DFT results

We ran PET-MAD-S 1.6 (machine-learned potential) on the (110) surface of GaB2As3 (space group Cmc21) (16.1 Å film) and found that its surface energy is 0.93 J/m^2.

When monoclinic In3GaSb3N (space group Pm, monoclinic) is calculated with r2SCAN meta-GGA (remark: doubtful: it includes the strain energy of another functional's geometry), the formation enthalpy is -0.03 eV/atom.

When a neutral germanium monovacancy (site 2 of 3) in rhombohedral Si4CGe3 (space group R3m, rhombohedral) (32-atom host supercell, chemical potentials taken from the elemental phases) is calculated with DFT-LDA (remark: doubtful: it includes the strain energy of another functional's geometry), the defect formation enthalpy ΔH_f is 2.92 eV.

When a free-standing 2D crystal of trigonal Sc2Ge2S5 (space group P-3m1, trigonal) (2-layer-thick film) is calculated with GLLB-SC, the calculated band gap is 1.62 eV.